Calculated properties

| formula | case | functional | remark | result |
|---|---|---|---|---|
| OH-terminated amorphous InGaZnO4 (6.9 OH nm⁻²) | O atom (in C5H8InO3; bonded to C and In; one of 2 alike) of the adsorbed product of the step O-In(acac)2* + H2O → O-In(OH)(acac)* + Hacac (earlier: In(acac)3 binds at O-H and loses acac as Hacac), coverage 0.86 per nm² | PBEsol ΔSCF on r2SCAN+rVV10 geometries | its lab check passed, but had no case like this; one small patch, and a learned potential made the glass; the surface is metastable, as it has a lower form; the product may have lower forms | core-level O 1s binding energy (from the vacuum level of the adsorbate-free surface, calibrated to one measured line) 536.65 eV; core-level O 1s binding-energy shift (relative to the substrate's own line) 2.01 eV |
| uncovered (111) face of copper | O atom (bonded to C and Hf; one of 2 alike) of intact adsorbed Hf(OMe)4, coverage 1.14 per nm² | r2SCAN ΔSCF on r2SCAN+rVV10 geometries | its lab check passed, but had no case like this; the hole is probably overscreened in this small cell; a charge-transfer final state, so the main line may lie higher | core-level O 1s binding energy (from the Fermi level, calibrated to one measured line) 531.25 eV |
| amorphous Si3N4 with 4.3 NH2 and 4.3 NH per nm² | O atom (bonded to Ru, and to Si of the surface) of intact adsorbed RuO4, coverage 0.86 per nm² | PBEsol ΔSCF on r2SCAN+rVV10 geometries | its lab check passed, but had no case like this; one small patch, and a learned potential made the glass; the surface is metastable, as it has a lower form; a bond of the surface opens; less sure, as electrons probably drifted into a level that the hole pulls down | core-level O 1s binding energy (from the vacuum level of the adsorbate-free surface, calibrated to one measured line) 534.70 eV |
| hydroxylated anatase TiO2(001), with 4.7 terminal OH per nm² | surface O atom (bonded to Ti, and to Ti of the adsorbate; 0.2 Å below the adsorbate-free surface's top heavy atom) beside the adsorbed product of the step O-H* + Ti(OiPr)4 → O-Ti(OiPr)3* + iPrOH, coverage 0.78 per nm² | r2SCAN ΔSCF on r2SCAN+rVV10 geometries | its lab check passed, but had no case like this; the real surface's full reconstruction is left out; the product may have lower forms | core-level O 1s binding energy (from the vacuum level of the adsorbate-free surface, calibrated to one measured line) 535.26 eV; core-level O 1s binding-energy shift (relative to the substrate's own line) -0.39 eV; initial-state part of the O 1s shift (relative to the substrate's own line) -0.62 eV; final-state (screening) part of the O 1s shift (relative to the substrate's own line) 0.23 eV |
| amorphous SiO2 with 2.1 OSiMe3 and 2.1 OH per nm² | surface O atom (bonded to H and Si; accepting an H bond from O, donating an H bond to O; 3.8 Å below the surface's top heavy atom) | HSE06 ΔSCF on r2SCAN+rVV10 geometries | its lab check passed, but had no case like this; one small patch, and a learned potential made the glass; the surface is metastable, as it has a lower form | core-level O 1s binding energy (from the vacuum level, calibrated to one measured line) 538.10 eV; core-level O 1s binding-energy shift (relative to the substrate's own line) 0.56 eV |
| fluorinated hexagonal La2O3(0001), with 15.0 F per nm² | - | r2SCAN ΔSCF on r2SCAN+rVV10 geometries | its lab check passed, but had no case like this; one of several forms of this termination; the surface is metastable, as it has a lower form; the substrate's O line converged slowly | core-level O 1s binding energy (interior line, about 6 Å deep, from the vacuum level, calibrated to one measured line) 534.39 eV |
| bare monoclinic HfO2(-111) | O atom (bonded to C, and to Hf of the surface; O-C 1.17 Å, O-surface Hf 2.48 Å; one of 2 alike) of intact adsorbed Mo(CO)6, coverage 0.76 per nm² | PBEsol ΔSCF on r2SCAN+rVV10 geometries | its lab check passed, but had no case like this | core-level O 1s binding energy (from the vacuum level of the adsorbate-free surface, calibrated to one measured line) 538.08 eV; core-level O 1s binding-energy shift (relative to the substrate's own line) 2.43 eV |
| hydroxylated α-Al2O3(0001) surface with 15.3 bridging OH groups per nm² | O atom (bonded to C; accepting 2 H bonds from O) of intact adsorbed CF3COOH, coverage 0.73 per nm² | r2SCAN ΔSCF on r2SCAN+rVV10 geometries | its lab check passed, but had no case like this; partly dissociated, with a bond stretched by over 18% | core-level O 1s binding energy (from the vacuum level of the adsorbate-free surface, calibrated to one measured line) 536.70 eV; core-level O 1s binding-energy shift (relative to the substrate's own line) 2.46 eV; initial-state part of the O 1s shift (relative to the substrate's own line) 1.71 eV; final-state (screening) part of the O 1s shift (relative to the substrate's own line) 0.75 eV |